Calculations on an O atom (bonded to 3 In; 3.33 Å from the defect) at an O vacancy holding two H (charge 0; as two H on metals; the missing O was bonded to 3 In and 1 Zn; nearest metals In at 1.7 Å, Zn at 2.3 Å, In at 2.4 Å, In at 2.7 Å and In at 3.6 Å) in indium zinc oxide (amorphous, 1 In per 3 Zn) with r²SCAN (remark: such values missed their lab check; a learned potential made the glass) yield a nuclear quadrupole coupling constant C_Q of ¹⁷O of 4.75 MHz and an asymmetry parameter of the nuclear quadrupole interaction of 0.39.
With HSE06 on r2SCAN geometries, we obtain for InN (P63mc) with S on 2.78% of the N sites (8.9×10²⁰ cm⁻³) (periodic array of neutral dopants, at the undoped r2SCAN lattice, no spin-orbit coupling) (remark: this method missed its lab check) a c-axis optical effective mass of the undoped host at the same electron density in the rigid-band approximation of 0.361 m_0 and an in-plane (⊥ c) electron optical mass for the rigid-band host at equal carrier concentration of 0.396 m_0.
With r²SCAN, we obtain for Nb incorporated on the La sublattice in cubic La$_2$O$_3$ (Ia-3, cubic) (on the 24d site with 6 O neighbours at a mean 2.45 Å) a d$_{min}$(Nb–O), q = -1 of 1.98 Å, a niobium displacement from the lattice site in the -1 charge state of 0.78 Å, a d$_{min}$(Nb–O), q = -2 of 1.97 Å and a niobium displacement from the lattice site in the -2 charge state of 0.77 Å.
With HSE06, we obtain for Ru incorporated on the Al sublattice in AlN (charge -2, spin 3/2, about C3v symmetry, nucleus: Al with 4 N at 1.87 to 1.91 Å, 5.26 Å from the atom with the most spin, mean of 6 alike) a quadrupole coupling constant C$_Q$(²⁷Al) of 2.24 MHz, a nuclear quadrupole coupling asymmetry η of 0.69, a spin density integrated over the atom's Voronoi cell of 0.002 electrons, a s-orbital spin population in the atom's PAW sphere of 0.001 electrons and a p contribution to the site's PAW-sphere spin magnetisation of 0.001 electrons.
Calculations on Zn/Hf co-substituted wurtzite GaN with cation-site fractions of 16.7% Zn and 16.7% Hf ((0001) film at 0% biaxial strain, one quasi-random Ga32Zn8Hf8N48 cell, uniform polarization reversal through the layered hexagonal structure) with LDA (remark: the same calculation in r2SCAN+rVV10 missed its lab check; real films switch at far lower fields) yield an intrinsic coercive field from the maximum slope of the switching path, forward of 30.9 MV/cm and an intrinsic coercive field from max. dE/dP along the path, backward switching of 31.3 MV/cm.
Calculations on an intermediate of the gas-phase ligand exchange AlF3 + Al(N(CH3)2)3 → Al(N(CH3)2)F2 + Al(N(CH3)2)2F (singlet, with both the old and the new bonds) with ωB97X-D3(BJ) yield an entropy difference ΔS vs. free reactants (298 K, 1 bar) of -169.1 J/(mol K) and a Hirshfeld charge of the first reactant fragment of -0.16 e.
With RPBE//r2SCAN+rVV10, we obtain for the etch step (*Si)2(*SiBr)SiBr + F(g) → (*Si)2SiBrF + *SiBr• (F• breaking the Si-Si dimer bond) on Si(100) 2×1 with both atoms of every dimer bearing one Br (1.18 nm² cell) (remark: not checked against measurements) an adsorption energy before reaction (negative if bound) of -0.87 eV and a reaction energy from the separated reactants to the product, at the best site found of -3.08 eV.
Calculations on a Zn atom (bonded to 3 O; to 4 O without the defect; 2.45 Å from the defect) at interstitial H (charge +1; as a hydroxyl; nearest metals Zn at 2.5 Å, In at 2.6 Å, In at 2.6 Å, In at 2.7 Å and In at 3.1 Å) in amorphous In-Zn oxide (In:Zn = 1:1) with r²SCAN (remark: not checked against measurements; a learned potential made the glass; includes a lasting rearrangement of the glass; without the cell's charged background, about 0.2 eV higher per unit of positive charge; with the core hole its sign may differ) yield an initial-state Zn 1s core-level binding energy shift relative to the Zn average in the defect-free film of 0.56 eV and an initial-state zinc 1s core-electron binding energy minus that of the same atom without the defect of 0.36 eV.
Calculations on the etch step (*NH)(*O)Si(OH)2 + H2O(g) + H2O(g) → (*O)Si(OH)3 + *NH2 + H2O(g) (H2O breaking the Si-N back bond, with a second H2O as the proton's relay; once the site has reacted with 1 H2O) on a-Si$_2$N$_2$O slab carrying 1.7 NH$_2$, 3.4 OH and 3.4 NH per nm² of surface (at the Si that starts bonded to O at 1.62, O at 1.63, O at 1.66 and N at 1.71 Å, whose 1.71 Å bond breaks, 1.18 nm² cell) with HSE06-D3(BJ)//r2SCAN+rVV10 (remark: its edge-sharing tetrahedra may be unusually reactive; one patch of a glass that a learned potential made; one site of one small amorphous model; the surface is metastable, as it has a lower form) yield a theoretical thin-slab band gap including surface states after the reaction step and removal of any gaseous product of 5.08 eV, an E$_{HOMO}$ of the reacted slab (E$_{vac}$ = 0, any gas product removed) of -6.13 eV and a slab LUMO energy vs. vacuum after reaction, with any gas-phase product removed of -1.05 eV.
With RPBE, we obtain for lanthanum segregated at the Mo(001)∥TiN(001) coincidence interface (one solute atom per 0.79 nm², matched at 8:9 surface cells, rotated by 45°, TiN strained by -0.7% and -0.7%) (remark: not checked against measurements; an idealized interface, with no sites tried inside the TiN) a solute binding energy at the most stable site relative to a substitutional site in bulk Mo, negative if bound of -3.01 eV.
Calculations on the reaction Ir(hfac)(CO)2* → Ir(CO)2* + hfac* on Ir(211) precovered with 5.5 CH3 per nm² (1.82 nm² cell, hfac: hexafluoroacetylacetonate) with harmonic transition-state theory on RPBE//rev-vdW-DF2 (remark: may be too fast, as any rise to the separated fragments isn't counted) yield a log10 of the reactive sticking probability at 300 °C, assuming no blocking by the layer of -16.6.
With HSE06-D3(BJ)//r2SCAN+rVV10, we obtain for the reaction O-Sn(NMe2)3* + H2O → O-Sn(NMe2)2(OH)* + HNMe2 (co-reactant's ligand exchange; following O-H* + Sn(NMe2)4 → O-Sn(NMe2)3* + HNMe2; the grafted Sn is bonded to one O and one OH of the surface) on hydroxylated β-Ga$_2$O$_3$(010) surface (5.8 terminal OH nm⁻², 5.8 bridging OH nm⁻²) (1.37 nm² cell) (remark: not checked against measurements; includes a rearrangement after desorption; the reference surface relaxed to a lower form) an energy needed to release the adsorbed product into the gas phase of -0.21 eV.
Calculations on a shorted capacitor of polar (Pca21) Hf0.5Zr0.5O2 (111) between Ru(0001) electrodes (6 cation planes thick, ordered alloy, hcp Ru strained to fit the film, abrupt single-domain model, polarization counted from cubic fluorite, with Pt in place of the metal of the electrode's first plane at its top interface, polarized toward the top interface) with PBEsol on r2SCAN+rVV10 geometries (remark: not checked against measurements) yield an E$_z$ in the film (+z along the out-of-plane polarization) of 1.8 MV/cm.
Calculations on an adsorbed Ni monomer at a type-B step (triangular microfacet) on Au(111) with transition-state theory on RPBE with r2SCAN+rVV10's prefactor (remark: the same calculation in r2SCAN+rVV10 missed its lab check on barriers; the adatom is metastable, as it's lower once it enters or rearranges the surface) yield a Γ$_{edge}$ per path for hops along the step foot at 25 °C of 2.7e+07 s⁻¹, a Γ$_{edge}$ per path for hops along the step foot at 100 °C of 2.6e+08 s⁻¹, a Γ$_{edge}$ per path for hops along the step foot at 250 °C of 3.6e+09 s⁻¹ and a Γ$_{edge}$ per path for hops along the step foot at 400 °C of 1.5e+10 s⁻¹.
Calculations on Ni incorporated on the Sn sublattice in tetragonal rutile SnO$_2$ (charge -1, spin 3/2, about D2h symmetry, nucleus: Ni with 6 O at 2.00 to 2.03 Å, part of the defect and with the most spin) with PBEsol on HSE06 geometries (remark: transition-metal guests' couplings missed their lab check; the ground state is unsure; much of the isotropic part may be the PAW potential's error; the orbital term is left out, and may be large) yield a Fermi contact term for ⁶¹Ni of 50.9 MHz.
Calculations on Co at the coincidence-site interface formed by joining Mo(110) to Ti(0001) (one solute atom per 1.05 nm², matched at 15:14 surface cells, rotated by 0.4°, Ti strained by 1.4% and -0.6%) with PBEsol (remark: the same calculation in r2SCAN missed its lab check; an idealized interface, with no sites tried inside the Ti; the partner has distorted) yield a Δ(2γ_int) per solute atom in the Rice-Wang model, solute on the Mo fracture surface (negative = embrittling) of 1.75 eV.